compound	case	theory	average nearest-neighbour interatomic distance [angstrom]	thickness between the outermost atoms [angstrom]	nearest-neighbor distance between a substituted site and the rest of the film [angstrom]
cadmium telluride CdTe	(110) slab, approximately 12 Å thick, with Se on the outermost Te sites	GGA-PBE	2.744	9.258	2.669